First-principles data

Q: What does DFT (PBEsol) give for the band of the Ge-H stretch of GeH bonded to three Ge (one mode per cell) at the reacting site before the step Ge-H* + SiMe3(NMe2) → Ge-NMe2* + SiHMe3 on Ge(100)-(2×1)-H phase with all dimers doubly occupied as H–Ge–Ge–H (cell area 1.3 nm²)?
A: The mean length of the stretching bonds is 1.549 Å.

Task: estimate the DFT (PBEsol) result for the band of the symmetric Hf-Cl stretch of Cl bonded to Hf (one mode per cell) at the reacting site after the step HfCl4 → HfCl3* + Cl* on pristine Al(111) slab (cell area 1.1 nm²) (remark: the product may have lower forms).
Answer: mean length of the stretching bonds 2.330 Å

Q: What does r²SCAN+rVV10 give for the band of the C-C stretch of CH bonded to two C and Hf (mixed with the bend of CH bonded to two C and Hf; the 2nd highest in wavenumber of 4 such; 2 modes per cell) at the reacting site after the step O-H* + Hf(MeCp)2Me(OMe) → O-Hf(MeCp)2(OMe)* + CH4 on hydroxylated α-Al2O3(0001) with a bridging OH density of 15.3 nm⁻² (cell area 1.4 nm²) (remark: the product may have lower forms)?
A: The mean length of the stretching bonds is 1.414 Å, the Cartesian force constant between the bond's two atoms (along the bond) is 29.3 eV/Å² and the share of the named motion in the band is 55 %.

Q: What does DFT (PBEsol) give for the band of the antisymmetric C-H stretch of CH3 bonded to N (the 2nd highest in wavenumber of 3 such; one mode per cell) at the reacting site after the step N-H* + HfCp(NMe2)3 → N-Hf(C5H5)(NMe2)2* + HNMe2 on β-Si3N4(0001) surface terminated with 6.0 NH2 and 6.0 NH per nm² (cell area 1.5 nm²) (remark: the product may have lower forms)?
A: The mean length of the stretching bonds is 1.106 Å.